Calculated properties

[MACE-MPA-0 (machine-learned potential)] Mn2FeCo4Ni5 in Pmm2: formation energy = -0.04 eV atom⁻¹
[r²SCAN] Mo2FeGaN in P4/mmm, on the lattice of Cr2FeGaN (remark: doubtful: a control may not isolate what it is meant to, or may not be quite as described): mean nearest-neighbour distance = 2.122 angstrom, ⟨d_NN⟩ (Mo site, 2-fold coordination) = 1.982 angstrom
[SCC-DFTB+LJ (tight binding)] C7H9N in Fdd2: calculated band gap = 4.37 eV
[r2SCAN-L] RhIn3 in Cmcm: DOS within ~0.2 eV of E_F = 0.348 states/eV per atom
[HSE12s] Sr2AgBi in Fm-3m (remark: doubtful: the gap is so narrow that the bands may be crossed or inverted): calculated direct band gap = 0.054 eV
[HSE06] Ba4Zn6TlGaSn8 in I-42m: DOS within ~0.4 eV of E_F = 0.223 states/eV per atom
[PBEsol+D3(BJ)] AgSb2Br12 in P-1: DOS within ~0.4 eV of E_F = 0.513 states/eV per atom
[HSE06] Cs2Rh2NiS4 in Cmme, (001) biaxial strain, ε = -0.8%: calculated band gap = 0.67 eV
[r²SCAN] RbCdCl2Br in P4/mmm, uniaxial [001] strain of -1%: calculated band gap = 2.04 eV
[PBEsol] InV4Cu3O12 in Im-3: magnetic moment = 0.07 μB/atom
[BEEF-vdW] C21H12OSe2 in P2/c (remark: doubtful: the cells may differ in a second way, such as a distortion that only some of them made, so their differences needn't come from the stated change): mean atomic volume = 12.2 Å^3/atom
[PBEsol] Cr3Ni5 in Cmmm (remark: doubtful): mean atomic volume = 10.8 Å^3/atom
[TM] LaAu4Al3 in P4/mmm: formation energy = -0.45 eV atom⁻¹
[GW (G₀W₀@r2SCAN)] CaK2I4 in C2/m: calculated band gap = 6.16 eV
[r2SCAN+rVV10] NbPt4Se10 in C2/m: DOS within ~0.4 eV of E_F = 0.347 states/eV per atom
[HSE06] RhC6N6H3 in P-31m, (0001) biaxial strain, ε = -1.2%: mean atomic volume = 13.7 Å^3/atom
[WC] AlYZn2 in Fm-3m: formation energy = -0.32 eV atom⁻¹
[BEEF-vdW] Sn3S2SeTe3 in R3: formation energy = -0.18 eV atom⁻¹
[r2SCAN+D3(BJ)] La2CCl2 in P-3m1: mean atomic volume = 25.9 Å^3/atom
[HSE06] LiNbRhTl in F-43m: calculated band gap = 1.33 eV
[SevenNet-l3i5+D3(BJ) (machine-learned potential)] Te2O2SeS in Pm (remark: doubtful: it relaxed to a cell whose proportions differ from the given one's by over 8%): min. optical phonon freq. at Γ (imag. as negative) = 27.18 1/cm
[SCAN+rVV10] Ti2SnSSe5 in Cm: calculated band gap = 0.00 eV
[r²SCAN] Ti4Mn3Fe in I4/mmm, +1.6% uniaxial strain along [001]: lattice parameter a = 4.168 angstrom, lattice constant c = 24.02 angstrom, theoretical density = 6.562 g cm⁻³, mean nearest-neighbour distance = 2.564 angstrom, shortest Ti nearest-neighbour distance = 2.562 angstrom, longest Ti bond length in the first coordination shell = 2.580 angstrom
[PBEsol] RbLaSe2 in R-3m, keeping the RbLaS2 lattice: directional harmonic mean hole mass ⟨1/m_h*⟩⁻¹ = 0.545 m₀, Hill shear modulus = 24.58 GPa, Young's modulus E in the Hill approximation = 64.26 GPa, elastic constant C11 = 91.29 GPa, elastic constant C12 = 33.98 GPa
[HSE06] Au2GaAsSe4 in I-4: lattice parameter a = 5.968 angstrom, lattice constant c = 11.68 angstrom, theoretical density = 6.820 g cm⁻³, mean nearest-neighbour distance = 2.503 angstrom
[LDA] PdPtSi in P4/nmm (remark: doubtful: it includes the strain energy of another functional's geometry): formation energy = -0.71 eV atom⁻¹
[r²SCAN] Co3Al2 in P4/mmm: formation energy = -0.44 eV atom⁻¹
[r²SCAN] Al4NP2Sb in P3m1, keeping the Ga4NP2Sb lattice: DOS within ~0.2 eV of E_F = 0.078 states/eV per atom
[SevenNet-l3i5 (machine-learned potential)] Bi3SbO2S4 in Cm, at 1.5 GPa: mean atomic volume = 22.1 Å^3/atom
[DD-r2SCANH] CaAgTeF in P4/nmm: calculated direct band gap = 2.558 eV
[MACE-MPA-0+D3(BJ) (machine-learned potential)] K3AlP2 in C2/c (remark: doubtful: it relaxed to a cell whose proportions differ from the given one's by over 8%; without LO-TO splitting): maximum zone-center phonon frequency (no LO-TO splitting) = 639 1/cm
[TM] PtS2O8 in C2/m (remark: doubtful): directional harmonic mean hole mass ⟨1/m_h*⟩⁻¹ = 4.237 m₀